DFT results

r2SCAN with HSE06 band edges run on LaAs2P3 in P21/m, No. 11, V_P, site 2e at 0.28 0.25 0.93, in the growth that favours it most finished: formation energy with the Fermi level at midgap = 0.71 eV